Simulation summary

derived from AMSET without the carriers' screening of phonons (r2SCAN's bands fitted to HSE06's, with spin-orbit coupling), and from the phonons' Boltzmann equation (r2SCAN+U) gives Cu2CdO4 (space group #88) a maximum n-type thermoelectric figure of merit at 600 K (κL scaled from 300 K) of 0.157. derived from AMSET without the carriers' screening of phonons (r2SCAN's bands fitted to HSE06's, with spin-orbit coupling), and from the phonons' Boltzmann equation (r2SCAN+rVV10) gives AgHg2AlTe4 (space group #121) a maximum n-type thermoelectric figure of merit at 600 K (κL scaled from 300 K) of 0.569. derived from AMSET without the carriers' screening of phonons (r2SCAN's bands fitted to HSE06's, with spin-orbit coupling), and from the phonons' Boltzmann equation (r2SCAN+rVV10) predicts that NaBiTe2 (space group #166) has a maximum n-type thermoelectric figure of merit at 600 K (κL scaled from 300 K) of 0.307. derived from AMSET without the carriers' screening of phonons (r2SCAN's bands fitted to HSE06's, with spin-orbit coupling), and from the phonons' Boltzmann equation (r2SCAN+rVV10) gives SrPdTeO6 (space group #149) a maximum n-type thermoelectric figure of merit at 600 K (κL scaled from 300 K) of 0.0307.